Na2Ca3Ta2O9 [R32] by r2SCAN (remark: signs depend on the cell's orientation) => Pockels coefficient (r11) -1.57 pm/V, Pockels coefficient (r41) 0.12 pm/V